First-principles data

At the RPBE//rev-vdW-DF2 level, the dissociation of adsorbed SiCl4 into adsorbed SiCl3 and Cl on the F-covered, Si-terminated NbSi2(10-12) surface (16.3 F nm⁻²) (1.53 nm² cell) (remark: the surface itself rearranges; the layer rearranges into a lower form than its reference; the layer has a lower arrangement that the search missed; the barrier may be too high, as the path starts above the reactants' lowest state; counts from the reactant's rearranged layer; the top may be too high, as its layer is in a higher form than the reactant's; may include a further rebuilding of the surface; the reactant is unbound in this method, so this means little) shows an activation barrier from the adsorbed reactant of 4.55 eV.

At the HSE06 level, P_Ta in ferroelectric LiTaO3 (R3c) (remark: the carriers may be the host's own; a charge may not be stable) shows a highest stable charge of 4 e.